optB88-vdW run on V2CN in P3m1 finished: density of states within about 0.4 eV of the Fermi level = 0.702 states/eV per atom
sX-LDA run on CuBiSeTe in R-3m, No. 166 finished: theoretical band gap = 0.94 eV
HSE06 run on CsCuCdS2 in Cmme finished: volume = 28.1 Å³ per atom
GFN1-xTB (tight binding) run on In4NPAs2 in P-42m finished: elastic constant C11 = 78.18 GPa, elastic constant C12 = 52.53 GPa, elastic constant C13 = 50.47 GPa, elastic constant C33 = 77.83 GPa, elastic constant C44 = -7.84 GPa
HSE06 run on AgRuHfY in P4mm, No. 99 finished: lowest optical phonon at the zone centre (negative if imaginary) = 87.41 cm⁻¹
r2SCAN+D3(BJ) run on MoSnS4 in Pm, No. 6 (remark: without LO-TO splitting) finished: top optical phonon = 388 cm⁻¹
LDA run on Sb3PS2Se4 in Cm (remark: doubtful: the cell and its end members may not have kept one structure) finished: energy of mixing from P2SSe2 and Sb2SSe2 in the C2/m structure = 17.32 meV/atom
LDA run on WTiS2Se2 in R3m finished: volume = 18.5 Å³ per atom
PET-MAD-S 1.6 (machine-learned potential) run on Ta2GaAlO8 in Cm, No. 8 finished: shear modulus (Hill average) = 76.99 GPa, Young's modulus (Hill average) = 203.7 GPa, Poisson's ratio (Hill average) = 0.323, longitudinal speed of sound in a polycrystal = 6.618 km/s, transverse speed of sound in a polycrystal = 3.386 km/s, elastic Debye temperature = 492.1 K
r²SCAN run on YRbS2 in P63/mmc, No. 194 (remark: without LO-TO splitting) finished: top optical phonon = 313 cm⁻¹
HSE06 run on BiNa2CsBr6 in R3, No. 146, +2.4% biaxial strain in the (0001) plane finished: theoretical smallest direct gap = 4.511 eV
HSE06 run on Sb3AlN3P in P3m1, No. 156 finished: volume = 18.7 Å³ per atom
DSH run on Hg4CdMg2S7 in R3m, No. 160, +1% biaxial strain in the (0001) plane finished: theoretical band gap = 1.41 eV
PBEsol run on Ag2CaPbCl6 in R3 finished: bulk modulus = 38 GPa
MACE-MPA-0 (machine-learned potential) run on Al4Sr6As5P3 in P1, No. 1 finished: bulk modulus = 49 GPa
r²SCAN run on Ca4LiP3N6 in Im-3m, No. 229 (remark: without LO-TO splitting) finished: top optical phonon = 1192 cm⁻¹
EAM (force field) run on Mo5Ta in P-3m1, No. 164 finished: bulk modulus = 258 GPa
HSE06 run on CuScTe2 in R3m, No. 160 finished: theoretical band gap = 0.62 eV
LDA run on B2Al3As5 in I-4m2, No. 119 finished: volume = 18.4 Å³ per atom
PBEsol run on BiInSb2Te6 in Imm2 finished: shear modulus (Hill average) = 12.07 GPa, Young's modulus (Hill average) = 33.47 GPa, Poisson's ratio (Hill average) = 0.387, longitudinal speed of sound in a polycrystal = 3.031 km/s, transverse speed of sound in a polycrystal = 1.304 km/s, elastic Debye temperature = 139.4 K
HSE06 run on ZnNi2V2O8 in Cmce (remark: doubtful: two programs disagree under PBEsol) finished: theoretical band gap = 3.88 eV
LDA run on SnMnNa2Cl6 in R3, No. 146 finished: net moment = 0.50 μB per atom
HSE06 run on LuScAu2O6 in P2/m finished: theoretical smallest direct gap = 1.972 eV
r²SCAN run on Be2Al2Si2P5N in P1 finished: volume = 16.0 Å³ per atom